1. VNbMo₄ (P3̄m1, no. 164): r2SCAN volume per atom 15.6 Å3/atom
2. Pb3HgSe2Te2 (R3m): OFR2 volume per atom 29.5 Å3/atom
3. ZrCu₂Ni₂Ga (Imm2, no. 44), -1% biaxial strain in the (001) plane: HSE12 volume per atom 13.2 Å3/atom
4. Sc₃Se₂S₂ (C2/m, no. 12), +3% biaxial strain in the (001) plane: PBEsol volume per atom 21.3 Å3/atom
5. Hf₂PtH₂ (I4/mmm, no. 139): r²SCAN+SOC volume per atom 12.5 Å3/atom
6. LaIr₂SiAs (I4mm, no. 107): PET-OMAD-S (machine-learned potential) volume per atom 17.7 Å3/atom
7. SrCuGe₃ (I4mm, no. 107): vdW-DF3-opt2 volume per atom 19.9 Å3/atom
8. half-Heusler VFeSb, at 2.5 GPa: HSE06 volume per atom 15.3 Å3/atom
9. GeSi8C (R3m), +1.5% biaxial strain in the (10-10) plane: PBEsol volume per atom 18.6 Å3/atom
10. Ti₇NbC₄ (R3m, no. 160): HSE06 volume per atom 13.3 Å3/atom
11. GeSi2 (P-3m1), +1% biaxial strain in the (0001) plane: GFN1-xTB (tight binding) volume per atom 23.1 Å3/atom
12. Ti₆PdIn (Pm3̄, no. 200): r2SCAN volume per atom 16.9 Å3/atom
13. ordered Ta₀.₅Nb₀.₅N (P6̄2m, no. 189): r2SCAN volume per atom 10.8 Å3/atom
14. CaPt₃B₂ (P6/mmm, no. 191): PBEsol volume per atom 13.8 Å3/atom
15. TlInCl₃ (R3, no. 146), +1.5% biaxial strain in the (0001) plane: SevenNet-0 (machine-learned potential) volume per atom 33.4 Å3/atom
16. BTe (P3̄m1, no. 164): HSE06+D3 volume per atom 21.2 Å3/atom
17. Ti₅Ta (P6̄2m, no. 189): PBEsol volume per atom 16.9 Å3/atom
18. BaInGe (Pnma): PBEsol volume per atom 28.8 Å3/atom
19. tin(II) bromide (C2/m, no. 12), +0.75% uniaxial strain along [100]: r²SCAN+rVV10 volume per atom 31.3 Å3/atom
20. ZrHfNbN3 (P3m1): PET-OMat-S (machine-learned potential) volume per atom 11.6 Å3/atom
21. KNaIn₂Si₂ (P4mm, no. 99): HSEsol volume per atom 26.0 Å3/atom
22. RbKNaBi (F-43m): PBE0 volume per atom 36.5 Å3/atom
23. RbScGeCl6 (P312), -0.75% biaxial strain in the (10-10) plane: r²SCAN+rVV10 volume per atom 30.2 Å3/atom
24. ordered Mg₀.₆Zn₀.₄S (R3̄m, no. 166): MACE-MPA-0 (machine-learned potential) volume per atom 17.2 Å3/atom
25. LiAlF4 (Cmmm): PBEsol volume per atom 10.0 Å3/atom
26. NaLiCdTiO₄ (I4̄, no. 82): r2SCAN volume per atom 13.3 Å3/atom
27. Ti₄Pt₃Cu (Pmmm, no. 47): EAM (force field) volume per atom 15.6 Å3/atom
28. Lu4Se5S (P-1): r2SCAN volume per atom 26.2 Å3/atom
29. TaW7 (P4/mmm): GFN1-xTB (tight binding) volume per atom 16.6 Å3/atom
30. LaYTl₂Te₂S₂ (P2/m, no. 10): BEEF-vdW volume per atom 34.2 Å3/atom
31. V₄Pd (Fmmm, no. 69): PBEsol volume per atom 13.3 Å3/atom
32. Zr2CO (P4mm): vdW-DF2 volume per atom 13.4 Å3/atom